Calculated properties

1. BiGa<sub>2</sub>Sr<sub>6</sub> [Immm]: r2SCAN volume magnetization μ<sub>0M</sub> 0.030 T, spin polarisation at the Fermi level 5 %
2. C<sub>15</sub>H<sub>12</sub>FN<sub>3</sub>O<sub>2</sub> [P-1]: r2SCAN with spin–orbit coupling energy separation of the spin-split valence bands 0.00 meV, valence-band spin-splitting strength α<sub>v</sub> 0.00 eV Å, spin splitting Δ<sub>CB</sub> 0.00 meV, spin-splitting coefficient α<sub>CB</sub> 0.00 eV Å
3. C<sub>2</sub>HO<sub>2</sub>Br<sub>3</sub> [C2/c]: r2SCAN+rVV10 electron DOS effective mass 4.5 m0, CB effective density of states at 300 K 2.4e+20 cm^-3, CB1–CB2 separation 0.00 eV, hole mass 8.2 m0, valence band DOS mass 13 m0, effective DOS N<sub>v</sub> (T = 300 K) 1.2e+21 cm^-3
4. ZnRu<sub>2</sub>Hf [P4/mmm]: r2SCAN absolute value of the spin moment μ<sub>S</sub> at the Ru site (SOC included) 0.32 μB, total m<sub>s</sub> (with SOC) 0.58 μB per formula unit
5. GaMgYS<sub>4</sub> [Imma]: r2SCAN shear modulus 35.7 GPa, tensile modulus 92.6 GPa, Poisson ratio 0.30, mass density 3.41 g/cm3, bulk modulus B 76.6 GPa, elastic anisotropy index Aᵁ 0.20
6. Ti3V2Si3 [P63/mcm]: r2SCAN single-crystal elastic constant C11 329 GPa, single-crystal elastic constant C12 137 GPa, single-crystal elastic constant C13 40.6 GPa, single-crystal elastic constant C33 358 GPa, single-crystal elastic constant C44 98.1 GPa
7. Sr2NiGa3Ge4 [P-4m2]: r2SCAN spectral extent of optical hyperbolicity 0.06 eV, mean imaginary part of the interband dielectric function from 800 to 2500 nm 35
8. MnPbKBr<sub>5</sub> [C2/c]: r2SCAN+U+rVV10 calculated E<sub>g</sub>^dir 3.72 eV, calculated energy gap including spin-orbit interaction 2.95 eV
9. C2H10F4MoN2O2 [P-1]: r2SCAN+U+rVV10 number of electrons in occupied 2p states per N atom 4.0, centre of gravity of the occupied N 2p states with respect to the top of the valence band -5.98 eV, number of electrons in occupied 1s states per H atom 0.5, centre of gravity of the occupied H 1s states with respect to the top of the valence band -5.07 eV, number of electrons in occupied 4d states per Mo atom 3.2, centre of gravity of the occupied Mo 4d states with respect to the top of the valence band -3.52 eV
10. In<sub>3</sub>PtLi<sub>3</sub>O<sub>8</sub> [R-3m]: r2SCAN m* of holes parallel to the (001) plane 6.8 m0, effective hole mass along the crystallographic c axis 5.1 m0
11. Pd<sub>2</sub>MnMg [P4/mmm]: r2SCAN magnetic moment on the magnesium atom -0.03 μB, magnetic moment on the manganese atom 4.22 μB, magnetic moment on the palladium atom 0.20 μB
12. Cr<sub>8</sub>CoCu<sub>3</sub>Se<sub>16</sub> [P-4m2]: r2SCAN magnetic moment on the cobalt atom -2.29 μB
13. KBaFeF6 [P312]: r2SCAN+U shifted to the HSE06 gap direct absorption onset at α = 1 μm⁻¹ 5.48 eV, calculated absorption threshold measured from the band-gap energy 0.01 eV, direct absorption onset at α = 10 μm⁻¹ 6.47 eV, linear absorption coefficient (direct transitions, 589 nm) 0.00 per μm, ideal solar cell efficiency for a 0.5 μm thick absorber with direct absorption only 0.0 %
14. PtBaCl<sub>6</sub> [R-3m]: r2SCAN+rVV10 electric field gradient (EFG) V<sub>zz</sub> at barium nuclei -8.66 ×10²¹ V/m², Ba quadrupolar asymmetry parameter η<sub>Q</sub> 0.00, magnitude of the Ba quadrupole coupling constant 49.4 MHz, highest nuclear quadrupole resonance frequency of barium 24.7 MHz, electric field gradient (EFG) V<sub>zz</sub> at chlorine nuclei 27.3 ×10²¹ V/m², Cl quadrupolar asymmetry parameter η<sub>Q</sub> 0.30
15. AuCu<sub>2</sub>Y<sub>6</sub> [Immm]: r2SCAN unscreened Drude plasma energy 1.86 eV, lowest bare plasma energy over all polarisations 1.55 eV, energy of the lowest-lying plasmon 12.22 eV, localised surface plasmon Q factor (−ε<sub>1</sub>/ε<sub>2</sub>) for 633 nm light 0.40, solar absorptance of an opaque sample 41 %, T<sub>vis</sub> of a 10 nm film 30 %
16. Pd<sub>15</sub>MgSb<sub>4</sub> [P4/mmm]: r2SCAN plasma frequency 2.87 eV, root-mean-square Fermi velocity 3.54 ×10⁵ m/s, ρ·λ 23.3 ×10⁻¹⁶ Ω m², minimum unscreened plasma frequency 2.20 eV, maximum Drude plasma frequency 3.16 eV, electrical resistivity times electron mean free path (ρ·λ) for transport along the best axis 19.2 ×10⁻¹⁶ Ω m²